Computed values

tetragonal BaO₂ in I4/mmm, -1.6% biaxial strain in the (100) plane
functional: PBEsol
E(ε) − E(0): 4.096 meV per atom
avg. in-plane stress (+ = tension): -2.343 GPa

Ni₂CoGe₆ in I4/mmm, -1% biaxial strain in the (001) plane
functional: MACE-MPA-0 (machine-learned potential)
E(ε) − E(0): 1.855 meV per atom
avg. in-plane stress (+ = tension): -1.916 GPa

Ga₅InN₆ in Cm, +0.5% biaxial strain in the (001) plane
functional: SevenNet-0 (machine-learned potential)
E(ε) − E(0): 0.533 meV per atom
avg. in-plane stress (+ = tension): 1.370 GPa

CuAu-ordered In₀.₅Ga₀.₅Sb, +1% uniaxial strain along [110]
functional: SCAN
E(ε) − E(0): 0.353 meV per atom
σ (uniaxial, tension positive): 0.405 GPa

ceria (CeO₂), -1% biaxial strain in the (111) plane
functional: PBEsol
E(ε) − E(0): 2.375 meV per atom
avg. in-plane stress (+ = tension): -2.700 GPa

Mo₂TiHfC₄ in C2/m, -3% uniaxial strain along [010]
functional: PET-MAD-S 1.6 (machine-learned potential)
E(ε) − E(0): 11.12 meV per atom
σ (uniaxial, tension positive): -10.92 GPa

InScYN₃ in P3m1, -2.4% biaxial strain in the (11-20) plane, other dimensions held
functional: MACE-MPA-0 (machine-learned potential)
E(ε) − E(0): 19.26 meV per atom
avg. in-plane stress (+ = tension): -10.34 GPa

cristobalite-type BAsO4 in I-4, +3% biaxial strain in the (110) plane
functional: PET-MAD-S 1.6+D3(BJ) (machine-learned potential)
E(ε) − E(0): 8.548 meV per atom
avg. in-plane stress (+ = tension): 3.955 GPa

ordered CdSe₀.₅Te₀.₅ in P3m1, +1.5% biaxial strain in the (0001) plane
functional: PBE+D3
E(ε) − E(0): 2.674 meV per atom
avg. in-plane stress (+ = tension): 1.024 GPa

Ge₅SSe₂Te₂ in Cm, -4.5% biaxial strain in the (001) plane, other dimensions held
functional: PBEsol
remark: doubtful
E(ε) − E(0): 37.37 meV per atom

Nb₃Ti₂HfN₆ in C2/m, +2% uniaxial strain along [001], other dimensions held
functional: SevenNet-0 (machine-learned potential)
E(ε) − E(0): 5.065 meV per atom
σ (uniaxial, tension positive): 7.490 GPa

Ba₂ZnAsBi in Ima2, +2.4% uniaxial strain along [100]
functional: PBE
E(ε) − E(0): 3.265 meV per atom
σ (uniaxial, tension positive): 1.256 GPa

NiCo₃Si₄ in R3, -3% biaxial strain in the (0001) plane
functional: PET-OMAD-S (machine-learned potential)
E(ε) − E(0): 25.87 meV per atom
avg. in-plane stress (+ = tension): -13.23 GPa

CaF2-type NiSi₂, +3% biaxial strain in the (111) plane, other dimensions held
functional: CHGNet 0.3.0 (machine-learned potential)
E(ε) − E(0): 12.28 meV per atom
avg. in-plane stress (+ = tension): 6.441 GPa

BN in P-6m2, +1% biaxial strain in the (0001) plane
functional: GFN1-xTB (tight binding)
E(ε) − E(0): 6.031 meV per atom
avg. in-plane stress (+ = tension): 10.21 GPa

ordered In₁.₅Al₀.₅O₃ in R3, +1.2% biaxial strain in the (10-10) plane
functional: PBE
E(ε) − E(0): 2.527 meV per atom
avg. in-plane stress (+ = tension): 3.046 GPa

MgZnO2 in P3m1, -3% biaxial strain in the (0001) plane
functional: PBE
E(ε) − E(0): 14.05 meV per atom
avg. in-plane stress (+ = tension): -6.325 GPa

rhombohedral CsGeCl₃ in R3m, +0.75% uniaxial strain along [1-100]
functional: PBE
E(ε) − E(0): 0.035 meV per atom
σ (uniaxial, tension positive): 0.092 GPa

HfAsI in P3m1, +2% biaxial strain in the (0001) plane, other dimensions held
functional: PBE+D3(BJ)
E(ε) − E(0): 7.119 meV per atom
avg. in-plane stress (+ = tension): 2.048 GPa

AuLa in Cmcm, +0.5% biaxial strain in the (001) plane
functional: PET-OMat-S (machine-learned potential)
E(ε) − E(0): 0.358 meV per atom
avg. in-plane stress (+ = tension): 0.401 GPa

RuBiO₃ in R3c, +3% biaxial strain in the (0001) plane
functional: MACE-MPA-0 (machine-learned potential)
E(ε) − E(0): 15.13 meV per atom
avg. in-plane stress (+ = tension): 6.375 GPa

WMoO4 in P-6m2, -3% biaxial strain in the (0001) plane
functional: PBE+D3(BJ)
remark: doubtful
E(ε) − E(0): 47.45 meV per atom

CuAu-I ordered InGaAs2 in P-4m2, +1.5% biaxial strain in the (001) plane, other dimensions held
functional: PBE
E(ε) − E(0): 4.139 meV per atom
avg. in-plane stress (+ = tension): 1.685 GPa

Zn₂Ni₅Fe₃ in P4/mmm, -0.75% biaxial strain in the (001) plane
functional: PET-OMat-S (machine-learned potential)
E(ε) − E(0): 0.669 meV per atom
avg. in-plane stress (+ = tension): -1.253 GPa